Calculated properties

We ran r²SCAN on rock-salt yttrium bismuthide and found that its net moment is 0.00 μB/atom.
We ran r2SCAN+rVV10 on Tl2InI3 (space group Cmmm) and found that its hole mass in the heaviest direction is 2.91 mₑ, its holes' distance to the next band at their edge is 1.06 eV, its electrons' least distance to the next band, among the states near their edge is 0.40 eV and its holes' least distance to the next band, among the states near their edge is 1.00 eV.
When Zr3Co2Pd (space group No. 123) is calculated with r²SCAN, the energy of formation is -0.41 eV/atom.
When MgHfN2 (space group No. 141) is calculated with r2SCAN+rVV10, averaged at 300 K, the mean hole mass is 0.63 mₑ.
We ran LDA on CaSiBr (space group No. 164) and found that its volume is 24.3 Å³/atom.
We ran r2SCAN+rVV10 on KCu2TaSe4 (space group No. 40) and found that its density-of-states mass of the electrons is 2.95 mₑ, its electron mass in the lightest direction is 0.77 mₑ, its electron mass in the heaviest direction is 13.78 mₑ, its electrons' distance to the next band at their edge is 0.40 eV, its density-of-states mass of the holes is 1.93 mₑ and its hole mass in the lightest direction is 0.59 mₑ.
When zirconium dioxide (space group No. 57) is calculated with r²SCAN, the density is 6.13 g/cm³, the energy above competing phases is 64 meV/atom and the cohesive energy is 7.47 eV/atom. Experimentally, ZrO2 (phase not stated) has a density of 6.1 g/cm³ (ceramic, hot isostatically pressed) and a cohesive energy of 7.573 eV per atom (heats of formation).
When PbBi2Po2Te2 (space group No. 166) is calculated with r2SCAN+rVV10, the static permittivity is 115.4.